Calculated properties

formula & case & method & remark & result \\
\hline
gaseous SbH2(SH) & name: dihydrido(sulfanyl)antimony & G0W0@ωB97X-D3(BJ)//ωB97X-D3(BJ) & not checked against measurements & binding energy of occupied level 2 counted down from the HOMO, degenerate levels counted once 9.7 eV; binding energy of occupied level 3 counted down from the HOMO, degenerate levels counted once 11.9 eV; binding energy of occupied level 4 counted down from the HOMO, degenerate levels counted once 12.6 eV; binding energy of occupied level 5 counted down from the HOMO, degenerate levels counted once 13.9 eV; binding energy of occupied level 6 counted down from the HOMO, degenerate levels counted once 18.3 eV; binding energy of occupied level 7 counted down from the HOMO, degenerate levels counted once 22.6 eV \\
gaseous Zn(OH)(dmap) & name: (1-dimethylamino-2-propoxo)(hydroxo)zinc & G0W0@ωB97X-D3(BJ)//ωB97X-D3(BJ) & not checked against measurements & binding energy of occupied level 2 counted down from the HOMO, degenerate levels counted once 9.5 eV; binding energy of occupied level 3 counted down from the HOMO, degenerate levels counted once 10.4 eV; binding energy of occupied level 4 counted down from the HOMO, degenerate levels counted once 11.0 eV; binding energy of occupied level 5 counted down from the HOMO, degenerate levels counted once 12.5 eV; binding energy of occupied level 6 counted down from the HOMO, degenerate levels counted once 12.9 eV; binding energy of occupied level 7 counted down from the HOMO, degenerate levels counted once 13.0 eV \\
gaseous ZnCl2(PH3) & name: dichloro(phosphine)zinc & G0W0@ωB97X-D3(BJ)//ωB97X-D3(BJ) & not checked against measurements & binding energy of occupied level 2 counted down from the HOMO, degenerate levels counted once 10.9 eV; binding energy of occupied level 3 counted down from the HOMO, degenerate levels counted once 11.3 eV; binding energy of occupied level 4 counted down from the HOMO, degenerate levels counted once 12.0 eV; binding energy of occupied level 5 counted down from the HOMO, degenerate levels counted once 13.9 eV; binding energy of occupied level 6 counted down from the HOMO, degenerate levels counted once 15.7 eV; binding energy of occupied level 7 counted down from the HOMO, degenerate levels counted once 17.7 eV \\
gaseous GaH(OH2) & name: aquahydridogallium & G0W0@ωB97X-D3(BJ)//ωB97X-D3(BJ) & not checked against measurements & binding energy of occupied level 2 counted down from the HOMO, degenerate levels counted once 12.1 eV; binding energy of occupied level 3 counted down from the HOMO, degenerate levels counted once 14.0 eV; binding energy of occupied level 4 counted down from the HOMO, degenerate levels counted once 16.1 eV; binding energy of occupied level 5 counted down from the HOMO, degenerate levels counted once 20.0 eV; binding energy of occupied level 6 counted down from the HOMO, degenerate levels counted once 25.4 eV; binding energy of occupied level 7 counted down from the HOMO, degenerate levels counted once 33.5 eV \\
gaseous GaCl3(C2H4) & name: trichloro(ethylene)gallium & G0W0@ωB97X-D3(BJ)//ωB97X-D3(BJ) & not checked against measurements & binding energy of occupied level 2 counted down from the HOMO, degenerate levels counted once 11.5 eV; binding energy of occupied level 3 counted down from the HOMO, degenerate levels counted once 11.8 eV; binding energy of occupied level 4 counted down from the HOMO, degenerate levels counted once 13.2 eV; binding energy of occupied level 5 counted down from the HOMO, degenerate levels counted once 14.6 eV; binding energy of occupied level 6 counted down from the HOMO, degenerate levels counted once 16.1 eV; binding energy of occupied level 7 counted down from the HOMO, degenerate levels counted once 16.2 eV \\
gaseous InMe2(NiPr2) & name: (diisopropylamido)dimethylindium & G0W0@ωB97X-D3(BJ)//ωB97X-D3(BJ) & not checked against measurements & binding energy of occupied level 2 counted down from the HOMO, degenerate levels counted once 9.4 eV; binding energy of occupied level 3 counted down from the HOMO, degenerate levels counted once 9.7 eV; binding energy of occupied level 4 counted down from the HOMO, degenerate levels counted once 11.5 eV; binding energy of occupied level 5 counted down from the HOMO, degenerate levels counted once 11.9 eV; binding energy of occupied level 6 counted down from the HOMO, degenerate levels counted once 12.4 eV; binding energy of occupied level 7 counted down from the HOMO, degenerate levels counted once 13.3 eV \\
gaseous ZnHMe & name: hydrido(methyl)zinc & G0W0@ωB97X-D3(BJ)//ωB97X-D3(BJ) & not checked against measurements & binding energy of occupied level 2 counted down from the HOMO, degenerate levels counted once 12.1 eV; binding energy of occupied level 3 counted down from the HOMO, degenerate levels counted once 13.7 eV; binding energy of occupied level 4 counted down from the HOMO, degenerate levels counted once 17.0 eV; binding energy of occupied level 5 counted down from the HOMO, degenerate levels counted once 17.1 eV; binding energy of occupied level 6 counted down from the HOMO, degenerate levels counted once 21.9 eV \\
gaseous ZnH(iPr) & name: hydrido(isopropyl)zinc & G0W0@ωB97X-D3(BJ)//ωB97X-D3(BJ) & not checked against measurements & binding energy of occupied level 2 counted down from the HOMO, degenerate levels counted once 11.7 eV; binding energy of occupied level 3 counted down from the HOMO, degenerate levels counted once 12.0 eV; binding energy of occupied level 4 counted down from the HOMO, degenerate levels counted once 13.6 eV; binding energy of occupied level 5 counted down from the HOMO, degenerate levels counted once 14.0 eV; binding energy of occupied level 6 counted down from the HOMO, degenerate levels counted once 14.9 eV; binding energy of occupied level 7 counted down from the HOMO, degenerate levels counted once 15.2 eV \\
gaseous AlMe2(NEt2) & name: (diethylamido)dimethylaluminium & G0W0@ωB97X-D3(BJ)//ωB97X-D3(BJ) & not checked against measurements & binding energy of occupied level 2 counted down from the HOMO, degenerate levels counted once 10.1 eV; binding energy of occupied level 3 counted down from the HOMO, degenerate levels counted once 10.8 eV; binding energy of occupied level 4 counted down from the HOMO, degenerate levels counted once 12.1 eV; binding energy of occupied level 5 counted down from the HOMO, degenerate levels counted once 12.2 eV; binding energy of occupied level 6 counted down from the HOMO, degenerate levels counted once 12.9 eV; binding energy of occupied level 7 counted down from the HOMO, degenerate levels counted once 13.5 eV \\
gaseous SnH3(tBu) & name: (tert-butyl)trihydridotin & G0W0@ωB97X-D3(BJ)//ωB97X-D3(BJ) & not checked against measurements & binding energy of occupied level 2 counted down from the HOMO, degenerate levels counted once 11.5 eV; binding energy of occupied level 3 counted down from the HOMO, degenerate levels counted once 12.0 eV; binding energy of occupied level 4 counted down from the HOMO, degenerate levels counted once 13.3 eV; binding energy of occupied level 5 counted down from the HOMO, degenerate levels counted once 13.9 eV; binding energy of occupied level 6 counted down from the HOMO, degenerate levels counted once 15.1 eV; binding energy of occupied level 7 counted down from the HOMO, degenerate levels counted once 15.2 eV \\
gaseous MgCp2(OH2) & name: aquabis(cyclopentadienyl)magnesium & G0W0@ωB97X-D3(BJ)//ωB97X-D3(BJ) & not checked against measurements & binding energy of occupied level 2 counted down from the HOMO, degenerate levels counted once 7.9 eV; binding energy of occupied level 3 counted down from the HOMO, degenerate levels counted once 8.5 eV; binding energy of occupied level 4 counted down from the HOMO, degenerate levels counted once 12.6 eV; binding energy of occupied level 5 counted down from the HOMO, degenerate levels counted once 12.8 eV; binding energy of occupied level 6 counted down from the HOMO, degenerate levels counted once 13.2 eV; binding energy of occupied level 7 counted down from the HOMO, degenerate levels counted once 13.4 eV \\
gaseous AlMe2(SiMe3) & name: dimethyl(trimethylsilyl)aluminium & G0W0@ωB97X-D3(BJ)//ωB97X-D3(BJ) & not checked against measurements & binding energy of occupied level 2 counted down from the HOMO, degenerate levels counted once 10.0 eV; binding energy of occupied level 3 counted down from the HOMO, degenerate levels counted once 10.8 eV; binding energy of occupied level 4 counted down from the HOMO, degenerate levels counted once 12.6 eV; binding energy of occupied level 5 counted down from the HOMO, degenerate levels counted once 13.5 eV; binding energy of occupied level 6 counted down from the HOMO, degenerate levels counted once 13.8 eV; binding energy of occupied level 7 counted down from the HOMO, degenerate levels counted once 14.2 eV \\